DFT results

Compound, Symmetry, Case, Theory, Remark, Result
Ag2GeSTe2, "Cmc2_1, no. 36", "(010) face, film thickness 10.9 Å", TM, -, ionization energy 5.09 eV
ordered Zr0.5Ti1.5Ge, "I4mm, no. 107", -, PET-MAD-S 1.6 (machine-learned potential), -, minimum optical phonon frequency ω_min at the Γ point (imaginary modes negative) 107.9 1/cm
ordered Ga0.2Al0.8As, "I-4m2, no. 119", "(100) face, film thickness 8.0 Å", r2SCAN, -, electron affinity (EA) 4.09 eV
MgZn6Te7, "R3m, no. 160", "Va_Zn^0 (site 6 of 6), vs. pure elements, 42 atoms/cell", HSE06, doubtful: it includes the strain energy of another functional's geometry, energy of formation 3.36 eV
Te2Se, "R3m, no. 160", "2D sheet, 2L", HSE06+D3(BJ), -, electron effective mass 0.10 m_e
Sc5Bi4Te, "I4/m, no. 87", -, MACE-MPA-0 (machine-learned potential), -, formation energy from the elements -0.78 eV per atom
Nb2Mo2O11, "R-3m, no. 166", "2D sheet, 2L", HSE06+D3, -, energy of cleavage 0.41 J/m²
Ca6Pt5Ag, Cmmm, "(010) surface, 7.3 Å film", PBEsol, doubtful, vacuum work function 3.12 eV
Sc4Te4Se, "C2/m, no. 12", "(110) face, film thickness 15.1 Å", MACE-MPA-0 (machine-learned potential), -, surface energy 0.83 J/m²
CoCu3Al5, "I-4m2, no. 119", -, r2SCAN, doubtful, minimum optical phonon frequency ω_min at the Γ point (imaginary modes negative) 101.8 1/cm
Ba2HfO4, I4/mmm, "(001) surface, 13.3 Å film", LDA, -, ionization energy 3.43 eV
LaRh2P2, P4/nmm, "(100) surface, 12.5 Å film", HSE06, -, DOS within ~0.2 eV of E_F 0.243 states/eV per atom
Fe2CoPt3, "Cmmm, no. 65", "(010) face, film thickness 11.4 Å", r2SCAN, -, surface energy 2.22 J/m²
Sc3MnC3, "Cmcm, no. 63", "(001) face, film thickness 7.0 Å", r2SCAN, -, vacuum work function 3.60 eV
SrSbAsO6, "P312, no. 149", "(11-20) face, film thickness 10.2 Å", HSEsol, -, calculated band gap 4.18 eV
Si8C5Ge3, "Cm, no. 8", -, r²SCAN+SOC, -, DOS within ~0.4 eV of E_F 0.111 states/eV per atom
PdAu3Al, "C2/m, no. 12", "(110) face, film thickness 11.4 Å", HISS, doubtful: it includes the strain energy of another functional's geometry, surface energy 1.23 J/m²
SrCu2O2, "I4_1/amd, no. 141", "Ir_Sr, dopant: Ir, 25%", optB86b-vdW, -, net μ_spin per cell 2.963 μB; maximum local spin moment 1.498 μB
Sr3Ru4Sn4, "I-42m, no. 121", "Va_Ru^0, vs. pure elements, 33 atoms/cell", PET-MAD-S 1.6 (machine-learned potential), -, energy of formation 0.72 eV
AgAuGa2Se4, "I-4, no. 82", "Sn_Ga (site 1 of 2), sublattice concentration 1/10", SG4, -, energy of substitution 1.14 eV
Sr2ZrTaO6, "Fm-3m, no. 225", -, HSE06, -, formation energy from the elements -3.13 eV per atom
BaAgSi, Immm, "(100) surface, 8.9 Å film", HISS, doubtful: it includes the strain energy of another functional's geometry, surface energy 0.74 J/m²
ZrTiAg, "P4/nmm, no. 129", -, r2SCAN, -, stiffness matrix element C33 185.1 GPa; stiffness matrix element C44 55.04 GPa; Poisson's ratio (Hill) 0.333; polycrystalline P-wave velocity 4.883 km/s; v_t (polycrystal) 2.442 km/s; θ_D^el 305.0 K
RhPt2Sn4, "R-3m, no. 166", -, PBEsol, without LO-TO splitting, highest-frequency Γ mode without LO–TO splitting 201 1/cm
SrLaPt2As2, "P-3m1, no. 164", -, PBEsol, -, atomic volume 22.5 Å3/atom
UFe2P2, "I4/mmm, no. 139", "Nb_U, sublattice concentration 1/5", r2SCAN, doubtful: it includes the strain energy of another functional's geometry, energy of substitution 0.69 eV
Cu3GeO4, "Pmn2_1, no. 31", -, PBEsol+DMFT, -, calculated band gap 0.00 eV
alpha-dibismuth triselenide, -, "Lu_Bi, sublattice concentration 1/14", SevenNet-0+D3(BJ) (machine-learned potential), -, energy of substitution -3.36 eV
Pd2B, "Pnnm, no. 58", "(001) face, film thickness 7.8 Å", MACE-MPA-0 (machine-learned potential), -, surface energy 1.78 J/m²
Ra2Si, "Fm-3m, no. 225", -, r2SCAN, -, unit-cell parameter a 8.215 Å; calculated density 5.753 g/cm^3; average nearest-neighbour interatomic distance 3.557 Å; minimum interatomic distance 3.557 Å
TaCoNiAl, F-43m, "(110) surface, 6.3 Å film", HISS, -, DOS within ~0.2 eV of E_F 0.274 states/eV per atom
Cd7S4Se3, "R3m, no. 160", "Va_S^0 (site 3 of 4), 42-site supercell", HSE06, -, calculated largest energy gap near the Fermi level 1.762 eV; calculated gap between the highest occupied and lowest unoccupied levels 1.762 eV